DFT results

crystal & space group & system & method & remark & result \\
\hline
MgGaAlSe$_{4}$ & I$\bar{4}$ & - & r²SCAN+rVV10 and r²SCAN & - & largest shear thickness coupling k2 1.5 %; largest clamped film e31f 0.22 C/m²; largest harvesting figure 0.62 GPa \\
BaZnSn & P6$_{3}$/mmc & - & r2SCAN & - & mean on site force constant (Ba) 48 N/m; mean on site force constant (Zn) 63 N/m; mean on site force constant (Sn) 84 N/m \\
ZnH$_{2}$C$_{4}$O$_{4}$ & C2/c & - & r2SCAN & without LO-TO splitting & highest zone-center phonon frequency 3201 cm-1 \\
Cr$_{2}$ZrO$_{8}$ & P$\bar{3}$m1 & - & r²SCAN+rVV10 and r²SCAN & - & strongest infrared line 809 cm-1; strongest infrared line's intensity 10193 km/mol; total infrared intensity 16548 km/mol; highest polar longitudinal frequency 1096 cm-1 \\
LiFeGe2O6 & C2/c & at 600 K & r²SCAN+U & - & cubic forces at classical thermal displacements percent of harmonic 22; four phonon percent of heat carrying phonons scattering 20; tunnelling percent of conductivity 23 \\
Sr$_{2}$ScAsO$_{6}$ & Fm$\bar{3}$m & - & r2SCAN & - & highest polar longitudinal frequency 771 cm-1 \\
AgGa$_{5}$Se$_{4}$S$_{4}$ & P$\bar{4}$2m & hole transport & r²SCAN + spin-orbit coupling & The undoped crystal's own electrons and holes change the coefficient by 10 μV/K or more up to 10¹⁸ per cm³ at 900 K, and the second set's often at heavier doping and lower temperature too. Those values hang on the gap, and on giving electrons and holes the same relaxation time. r2SCAN usually makes a gap too narrow. HSE06 gives these bands a gap of 1.49 eV & Seebeck coefficient at 900 K (doping 1e+18 per cm³) 507 μV/K; Seebeck coefficient at 900 K (doping 1e+19 per cm³) 522 μV/K; Seebeck coefficient at 900 K (doping 1e+20 per cm³) 326 μV/K; Seebeck coefficient at 900 K (doping 1e+21 per cm³) 133 μV/K \\
Ba$_{5}$As$_{2}$O$_{2}$ & Ima2 & - & r²SCAN and r²SCAN+rVV10 & - & electronic permittivity 6.56; ionic permittivity 15.7; refractive index 2.56; birefringence 0.067; reflectance below the gap 0.192; electronic polarisability 44.3 Å³ per formula unit \\
Ca2RhHfO6 & P2_1/c & - & r2SCAN & - & rms displacement at 298 K (Hf, a) 0.058 Å; rms displacement at 298 K (Hf, b) 0.055 Å; rms displacement at 298 K (Hf, c) 0.057 Å; rms displacement at 298 K (O, a) 0.079 Å; rms displacement at 298 K (O, b) 0.079 Å; rms displacement at 298 K (O, c) 0.080 Å \\
Na$_{2}$Sn(C$_{2}$O$_{4}$)$_{2}$ & C2/c & hole transport & HSE06 + spin-orbit coupling & - & highest power factor over relaxation time (300 K) 14 ×10¹⁰ W/(m K² s); highest power factor over relaxation time (600 K) 16 ×10¹⁰ W/(m K² s); highest power factor over relaxation time (900 K) 14 ×10¹⁰ W/(m K² s) \\
BiTe$_{2}$ & C2/m & hole transport & r²SCAN + spin-orbit coupling & The undoped crystal's own electrons and holes change the coefficient by 10 μV/K or more up to 10¹⁹ per cm³ at 300 K, up to 10¹⁹ at 600 K and up to 10²⁰ at 900 K, and the second set's often at heavier doping and lower temperature too. Those values hang on the gap, and on giving electrons and holes the same relaxation time. r2SCAN usually makes a gap too narrow. HSE06 gives these bands a gap of 0.15 eV & highest power factor over relaxation time (300 K) 11 ×10¹⁰ W/(m K² s); highest power factor over relaxation time (600 K) 32 ×10¹⁰ W/(m K² s); highest power factor over relaxation time (900 K) 45 ×10¹⁰ W/(m K² s) \\
Mg2NiO3 & Immm & - & PBEsol+U & - & highest polar longitudinal frequency 657 cm-1 \\
Li$_{4}$RuTcO$_{6}$ & C2 & - & r2SCAN & - & vibrational free energy (50 K) 70 meV/atom; vibrational free energy (100 K) 70 meV/atom; vibrational free energy (200 K) 64 meV/atom; vibrational free energy (298 K) 51 meV/atom; vibrational free energy (600 K) -24 meV/atom; vibrational free energy (1000 K) -179 meV/atom \\
RuIrO$_{4}$ & I4$_{1}$md & - & r2SCAN & - & highest mode slope 5.3 cm-1/GPa; highest mode Gruneisen parameter 2.00; least Gruneisen parameter of modes from 50 cm-1 -2.8; bulk modulus 277 GPa \\
Cs$_{3}$PdH$_{5}$ & P4/mbm & conduction electrons & r²SCAN + spin-orbit coupling & - & highest power factor over relaxation time (with a coefficient of at least 100 microvolt per K, 300 K) 9.4 ×10¹⁰ W/(m K² s) \\
Sr$_{2}$TeS & R$\bar{3}$m & conduction electrons & r²SCAN + spin-orbit coupling & - & highest power factor over relaxation time (300 K) 10 ×10¹⁰ W/(m K² s); highest power factor over relaxation time (600 K) 28 ×10¹⁰ W/(m K² s); highest power factor over relaxation time (900 K) 51 ×10¹⁰ W/(m K² s) \\
α-MoSi$_{2}$ & I4/mmm & - & r2SCAN & - & compliances at 0 K (S11 + S12) 2.04 1/TPa; compliances at 0 K (S13) -0.35 1/TPa; compliances at 0 K (S33) 2.02 1/TPa \\
CsBF$_{4}$ & Pnma & conduction electrons & r²SCAN + spin-orbit coupling & - & Seebeck coefficient at 900 K (doping 1e+18 per cm³) -560 μV/K; Seebeck coefficient at 900 K (doping 1e+19 per cm³) -363 μV/K; Seebeck coefficient at 900 K (doping 1e+20 per cm³) -177 μV/K \\
BaCa$_{2}$In$_{6}$O$_{12}$ & P$\bar{6}$ & - & r2SCAN & - & refractive indices for light polarised (across c) 2.048; refractive indices for light polarised (along c) 2.075 \\
rhombohedral BaTiO3 & R3m & holes & HSE06 + spin-orbit coupling & - & Seebeck coefficient at 600 K (doping 1e+18 per cm³) 814 μV/K; Seebeck coefficient at 600 K (doping 1e+19 per cm³) 616 μV/K; Seebeck coefficient at 600 K (doping 1e+20 per cm³) 418 μV/K; Seebeck coefficient at 600 K (doping 1e+21 per cm³) 222 μV/K \\
SrCuScSe$_{3}$ & Cmcm & - & r2SCAN & - & rms displacement at 298 K (Sc, a) 0.091 Å; rms displacement at 298 K (Sc, b) 0.100 Å; rms displacement at 298 K (Sc, c) 0.096 Å; rms displacement at 298 K (Se, a) 0.089 Å; rms displacement at 298 K (Se, b) 0.094 Å; rms displacement at 298 K (Se, c) 0.095 Å \\
double perovskite Sr$_{2}$NdBiO$_{6}$ & - & - & r2SCAN & without LO-TO splitting & highest zone-center phonon frequency 644 cm-1 \\
CaCuAs & P6$_{3}$/mmc & at 300 K & r2SCAN & - & lattice thermal conductivity 5.5 W/(m K); isotopically pure lattice thermal conductivity 5.6 W/(m K); lattice thermal conductivity in 100 nm grains 3.9 W/(m K); lattice thermal diffusivity 2.8 mm²/s; isochoric heat capacity 1.99 MJ/(m³ K); heat capacity weighted anharmonic linewidth percent of frequency 1.4 \\
Dy2Be2GeO7 & P-421m & - & r2SCAN & - & electron Frohlich coupling 2.07; electron polaron binding 140 meV; electron polaron mass 0.73 m_e; mean longitudinal polar phonon 66 meV \\